First-principles data

Calculations on an O atom (bonded to 4 In; 2.66 Å from the defect) at an O vacancy holding two H (charge 0; as two H on metals; the missing O was bonded to 3 In; nearest metals In at 2.1 Å, In at 2.2 Å, In at 2.2 Å, In at 3.0 Å and In at 3.4 Å) in amorphous In-Ga-Zn oxide (In:Ga:Zn = 4:1:1) with LAK on r²SCAN geometries (remark: such values missed their lab check; a learned potential made the glass) yield a nuclear quadrupole coupling constant C_Q of ¹⁷O of -1.68 MHz.
With r²SCAN, we obtain for an O atom (bonded to 4 In at 2.06 to 2.38 Å) in amorphous 10:1:1 indium-gallium-zinc oxide (defect-free, quenched sample 6) (remark: such values missed their lab check; a learned potential made the glass) a nuclear quadrupole coupling constant C_Q of ¹⁷O of 3.20 MHz and a η (EFG) of 0.88.
With LAK on r²SCAN geometries, we obtain for an O atom (bonded to 2 In and 1 Ga; 2.74 Å from the defect) at an O vacancy (charge +2; the missing O was bonded to 2 In and 1 Zn; nearest metals Zn at 2.4 Å, Zn at 2.6 Å, In at 2.7 Å, In at 3.0 Å and In at 3.1 Å) in amorphous 2:1:3 indium-gallium-zinc oxide (remark: such values missed their lab check; a learned potential made the glass; the sign means little, as η is near 1) a nuclear quadrupole coupling constant C_Q of ¹⁷O of -4.51 MHz.
With r²SCAN, we obtain for an O atom (bonded to 1 Ga and 3 Zn; 3.55 Å from the defect) at an O vacancy (charge +2; the missing O was bonded to 2 Ga and 2 Zn; nearest metals Zn at 2.1 Å, Ga at 2.5 Å, Zn at 2.5 Å, Ga at 3.3 Å and Ga at 3.3 Å) in amorphous 1:3:6 indium-gallium-zinc oxide (remark: such values missed their lab check; a learned potential made the glass; includes a lasting rearrangement of the glass) a nuclear quadrupole coupling constant C_Q of ¹⁷O of -3.00 MHz and a η (EFG) of 0.50.
With LAK on r²SCAN geometries, we obtain for an O atom (bonded to 1 Ga and 2 Zn; 3.15 Å from the defect) at an O vacancy holding one H (charge -1; as H on metal; the missing O was bonded to 1 Ga and 3 Zn; nearest metals Zn at 1.7 Å, Zn at 1.9 Å, Ga at 2.2 Å, Zn at 2.6 Å and Ga at 3.2 Å) in amorphous Ga-Zn oxide (Ga:Zn = 1:1) (remark: such values missed their lab check; a learned potential made the glass; metals trap two of the electrons) a nuclear quadrupole coupling constant C_Q of ¹⁷O of 4.34 MHz.
With HSE06 on r²SCAN geometries, we obtain for an O atom (bonded to 1 In and 2 Ga; 2.31 Å from the defect) at an O vacancy holding two H (charge 0; as two H on metals; the missing O was bonded to 1 In and 2 Ga; nearest metals Ga at 2.0 Å, In at 2.0 Å, Ga at 2.4 Å, Ga at 3.0 Å and Ga at 3.2 Å) in amorphous indium-gallium oxide (1:5 In:Ga) (remark: such values missed their lab check; a learned potential made the glass) a nuclear quadrupole coupling constant C_Q of ¹⁷O of 5.38 MHz.
Calculations on an O atom (bonded to 3 In at 2.05 to 2.22 Å) in amorphous indium-zinc oxide (5:1 In:Zn) (defect-free, quenched sample 3) with r²SCAN (remark: such values missed their lab check; a learned potential made the glass) yield a nuclear quadrupole coupling constant C_Q of ¹⁷O of -3.33 MHz and a η (EFG) of 0.81.
Calculations on an O atom (bonded to 2 Ga and 1 Zn; 3.28 Å from the defect) at an O vacancy (charge +2; the missing O was bonded to 3 In and 1 Ga; nearest metals In at 2.4 Å, In at 2.4 Å, In at 2.5 Å, Ga at 2.6 Å and Ga at 2.6 Å) in amorphous 2:3:1 indium-gallium-zinc oxide with LAK on r²SCAN geometries (remark: such values missed their lab check; a learned potential made the glass; includes a lasting rearrangement of the glass) yield a nuclear quadrupole coupling constant C_Q of ¹⁷O of 5.01 MHz.
Calculations on an O atom (of a hydroxyl; neighbours In at 2.12 Å (which has 6 O), In at 2.14 Å (6 O); H at 0.978 Å; 0.98 Å from the defect) at interstitial H (charge +1; as a hydroxyl; nearest metals Zn at 2.3 Å, In at 2.5 Å, In at 2.6 Å, In at 2.8 Å and In at 2.9 Å) in amorphous indium-zinc oxide (1:2 In:Zn) with r²SCAN (remark: such values missed their lab check; a learned potential made the glass; the sign means little, as η is near 1) yield a nuclear quadrupole coupling constant C_Q of ¹⁷O of 5.22 MHz and a η (EFG) of 0.90.
With HSE06 on r²SCAN geometries, we obtain for an O atom (bonded to 4 In at 2.06 to 2.36 Å) in amorphous indium-gallium oxide (2:1 In:Ga) (defect-free, quenched sample 4) (remark: such values missed their lab check; a learned potential made the glass) a nuclear quadrupole coupling constant C_Q of ¹⁷O of 1.53 MHz.
With HSE06 on r²SCAN geometries, we obtain for an O atom (bonded to 1 Ga and 3 Zn; 3.00 Å from the defect) at interstitial H (charge -1; as a hydroxyl; nearest metals Zn at 2.4 Å, Zn at 2.4 Å, Ga at 2.5 Å, Zn at 2.9 Å and Zn at 3.1 Å) in amorphous gallium-zinc oxide (1:2 Ga:Zn) (remark: such values missed their lab check; a learned potential made the glass; metals trap two of the electrons, and in HSE06 such forms are almost never as stable as charge +1; includes a lasting rearrangement of the glass) a nuclear quadrupole coupling constant C_Q of ¹⁷O of 3.39 MHz.
Calculations on an O atom (bonded to 4 Zn; 3.68 Å from the defect) at interstitial H (charge -1; as H on metal; nearest metals Zn at 1.7 Å, Zn at 1.8 Å, Zn at 2.2 Å, Zn at 2.7 Å and Zn at 2.7 Å) in amorphous indium-zinc oxide (1:5 In:Zn) with LAK on r²SCAN geometries (remark: such values missed their lab check; a learned potential made the glass; usually not the lowest form at this charge; the sign means little, as η is near 1) yield a nuclear quadrupole coupling constant C_Q of ¹⁷O of -2.04 MHz.
With r²SCAN, we obtain for an O atom (bonded to 2 In and 1 Ga at 1.80 to 2.22 Å) in amorphous In-Ga oxide (In:Ga = 1:2) (defect-free, quenched sample 3) (remark: such values missed their lab check; a learned potential made the glass; the sign means little, as η is near 1) a nuclear quadrupole coupling constant C_Q of ¹⁷O of 3.90 MHz and a η (EFG) of 0.98.
With LAK on r²SCAN geometries, we obtain for an O atom (bonded to 3 In; 3.09 Å from the defect) at interstitial H (charge +1; as a hydroxyl; nearest metals In at 2.6 Å, In at 2.6 Å, In at 2.9 Å, In at 3.4 Å and In at 3.5 Å) in amorphous indium-zinc oxide (2:1 In:Zn) (remark: such values missed their lab check; a learned potential made the glass; the sign means little, as η is near 1) a nuclear quadrupole coupling constant C_Q of ¹⁷O of -1.71 MHz.
Calculations on an O atom (bonded to 4 Zn; 2.89 Å from the defect) at an O vacancy (charge +2; the missing O was bonded to 2 Ga and 1 Zn; nearest metals Ga at 2.1 Å, Zn at 2.6 Å, Zn at 3.0 Å, Ga at 3.3 Å and Zn at 3.4 Å) in amorphous gallium-zinc oxide (1:5 Ga:Zn) with HSE06 on r²SCAN geometries (remark: such values missed their lab check; a learned potential made the glass) yield a nuclear quadrupole coupling constant C_Q of ¹⁷O of -3.12 MHz.
Calculations on an O atom (bonded to 2 In and 2 Zn; 3.09 Å from the defect) at interstitial H (charge -1; as H on metal; nearest metals In at 1.8 Å, In at 2.2 Å, Ga at 2.7 Å, Zn at 2.8 Å and Ga at 2.9 Å) in amorphous 2:1:2 indium-gallium-zinc oxide with HSE06 on r²SCAN geometries (remark: such values missed their lab check; a learned potential made the glass; usually not the lowest form at this charge) yield a nuclear quadrupole coupling constant C_Q of ¹⁷O of -1.90 MHz.
Calculations on an O atom (bonded to 1 In and 2 Ga; 2.77 Å from the defect) at an O vacancy with one H 3.7 Å away (charge -1; as H on metal; the missing O was bonded to 1 In and 2 Ga; the metals nearest to the vacant site are In at 1.5 Å, In at 2.0 Å, In at 2.4 Å, In at 3.3 Å and Ga at 3.3 Å) in amorphous In-Ga oxide (In:Ga = 1:1) with HSE06 on r²SCAN geometries (remark: such values missed their lab check; a learned potential made the glass; it may ionize in a larger cell; metals trap two of the electrons, and in HSE06 such forms are almost never as stable as charge +1) yield a nuclear quadrupole coupling constant C_Q of ¹⁷O of 3.90 MHz.
Calculations on an O atom (bonded to 2 In and 1 Ga; 3.32 Å from the defect) at an O vacancy holding one H (charge -1; as H on metal; the missing O was bonded to 1 In, 1 Ga and 2 Zn; nearest metals Ga at 1.8 Å, Zn at 2.1 Å, In at 2.4 Å, Zn at 2.7 Å and Ga at 3.2 Å) in amorphous 3:2:1 indium-gallium-zinc oxide with HSE06 on r²SCAN geometries (remark: such values missed their lab check; a learned potential made the glass; it may ionize in a larger cell; metals trap two of the electrons, and in HSE06 such forms are almost never as stable as charge +1) yield a nuclear quadrupole coupling constant C_Q of ¹⁷O of 4.08 MHz.
With HSE06 on r²SCAN geometries, we obtain for an O atom (bonded to 1 Ga and 2 Zn at 1.84 to 2.00 Å) in amorphous 1:1:4 indium-gallium-zinc oxide (defect-free, quenched sample 6) (remark: such values missed their lab check; a learned potential made the glass) a nuclear quadrupole coupling constant C_Q of ¹⁷O of 5.17 MHz.
With HSE06 on r²SCAN geometries, we obtain for an O atom (bonded to 4 In; 2.93 Å from the defect) at two interstitial H from a split H2 (charge 0; as one H on metal and a hydroxyl; the metals nearest to either H are In at 1.9 Å, In at 2.1 Å, In at 2.6 Å, In at 2.6 Å and In at 3.1 Å) in In2O3 in the amorphous state (remark: such values missed their lab check; a learned potential made the glass; includes a lasting rearrangement of the glass) a nuclear quadrupole coupling constant C_Q of ¹⁷O of 3.07 MHz.
Calculations on an O atom (bonded to 1 In and 2 Ga at 1.84 to 2.22 Å) in amorphous 1:3:2 indium-gallium-zinc oxide (defect-free, quenched sample 8) with r²SCAN (remark: such values missed their lab check; a learned potential made the glass) yield a nuclear quadrupole coupling constant C_Q of ¹⁷O of 4.27 MHz and a η (EFG) of 0.31.
Calculations on an O atom (bonded to 4 In; 2.98 Å from the defect) at interstitial H (charge +1; as a hydroxyl; nearest metals Ga at 2.5 Å, In at 2.6 Å, In at 2.9 Å, In at 3.0 Å and In at 3.1 Å) in amorphous In-Ga oxide (In:Ga = 3:1) with r²SCAN (remark: such values missed their lab check; a learned potential made the glass) yield a nuclear quadrupole coupling constant C_Q of ¹⁷O of -2.09 MHz and a η (EFG) of 0.62.
Calculations on an O atom (bonded to 1 In, 1 Ga and 2 Zn; 3.19 Å from the defect) at an O vacancy holding one H (charge -1; as H on metal; the missing O was bonded to 2 Ga and 1 Zn; nearest metals Ga at 1.5 Å, Ga at 1.7 Å, Zn at 2.1 Å, Zn at 3.2 Å and Zn at 3.4 Å) in amorphous In-Ga-Zn oxide (In:Ga:Zn = 1:1:2) with HSE06 on r²SCAN geometries (remark: such values missed their lab check; a learned potential made the glass; metals trap two of the electrons, and in HSE06 such forms are almost never as stable as charge +1) yield a nuclear quadrupole coupling constant C_Q of ¹⁷O of 2.78 MHz.
Calculations on an O atom (bonded to 3 Ga; 2.73 Å from the defect) at an O vacancy with one H 2.1 Å away (charge -1; as H on metal; the missing O was bonded to 3 Ga; the metals nearest to the vacant site are Ga at 1.5 Å, Ga at 1.6 Å, Ga at 2.1 Å, Ga at 3.2 Å and Zn at 3.3 Å) in amorphous gallium-zinc oxide (5:1 Ga:Zn) with LAK on r²SCAN geometries (remark: such values missed their lab check; a learned potential made the glass; metals trap two of the electrons; the sign means little, as η is near 1) yield a nuclear quadrupole coupling constant C_Q of ¹⁷O of 5.08 MHz.